DFT results

Task: estimate the SCAN result for a neutral oxygen interstitial (Oᵢ) in orthorhombic Zr₃Hf₃CN₅ (space group Pmm2) (24-atom supercell, referenced to the pure elements) (remark: doubtful: it includes the strain energy of another functional's geometry).
Answer: formation energy -0.59 eV

Q: What does DD-r2SCANH give for cubic Rb₂LiLuCl₆ (rubidium lithium lutetium chloride) (space group Fm3̄m)?
A: The calculated widest gap near the Fermi level is 8.693 eV and the calculated gap between filled and empty levels is 8.693 eV.

Task: estimate the PET-OMat-S (machine-learned potential) result for the (100) facet of monoclinic Pt₄Cu₃Al intermetallic (space group C2/m) (9.9 Å slab).
Answer: surface energy 1.73 J/m²

Q: What does r2SCAN meta-GGA give for tetragonal Cu₈SiGe (space group P4/m)?
A: The bulk modulus is 156 GPa.

Task: estimate the HSE06 hybrid DFT result for LaYAg2 (space group Fm-3m) (remark: doubtful: it includes the strain energy of another functional's geometry).
Answer: formation energy -0.30 eV per atom

Q: What does GGA-PBEsol give for the (110) surface of Fr2Ni3S4 (space group Fmmm) (7.6 Å film)?
A: The work function is 3.63 eV.

Task: estimate the r2SCAN meta-GGA result for silicon incorporated on the phosphorus sublattice (Si_P) (site 4 of 8) in orthorhombic TlP₅ (thallium phosphide) (space group Pmc2₁) (1/20 substitution).
Answer: substitution energy 1.24 eV

Task: estimate the HSE06 hybrid DFT result for the (101̄0) facet of hexagonal Sc₃IrGa₅ intermetallic (space group P6̄2m) (5.7 Å slab) (remark: doubtful: it includes the strain energy of another functional's geometry).
Answer: surface energy 1.64 J/m²

Q: What does r2SCAN+rVV10 give for the (101) facet of tetragonal Ti₄Co₅Cu intermetallic (space group P4/mmm) (8.7 Å slab) (remark: doubtful: it includes the strain energy of another functional's geometry)?
A: The surface energy is 2.45 J/m².

Task: estimate the HSE06 hybrid DFT result for the (110) surface of Rh2CuAl3 (space group P4/mmm) (8.3 Å film) (remark: doubtful: it includes the strain energy of another functional's geometry).
Answer: surface energy 1.77 J/m²

Q: What does v2-sregTM give for A15 V3Au (space group Pm-3n)?
A: The density of states within about 0.4 eV of the Fermi level is 1.394 states/eV per atom.

Q: What does WC give for the (110) facet of orthorhombic Sr₂SnO₄ (strontium tin oxide) (space group Cmce) (5.2 Å slab)?
A: The electron affinity is 2.13 eV.

Task: estimate the r2SCAN meta-GGA result for In6Ga2As5Sb3 (space group Cm).
Answer: lattice constant a 28.62 Å, lattice constant b 4.367 Å and lattice constant c 7.557 Å

Q: What does r2SCAN meta-GGA give for bromine incorporated on the oxygen sublattice (Br_O) (3-fold site) in rhombohedral HfNb₃O₆ (hafnium niobium oxide) (space group R3̄) (1/24 substitution)?
A: The substitution energy is 4.89 eV.

Task: estimate the r2SCAN meta-GGA result for the (110) facet of cubic V₂MoMn intermetallic (space group Fm3̄m) (6.2 Å slab) (remark: doubtful).
Answer: surface energy 2.48 J/m²

Q: What does vdW-DF2 give for tetragonal MnFe₇ intermetallic (space group I4/mmm)?
A: The density of states within about 0.2 eV of the Fermi level is 0.815 states/eV per atom, the spin polarisation near the Fermi level is 37.99 % and the largest spin moment on one atom is 2.321 μB.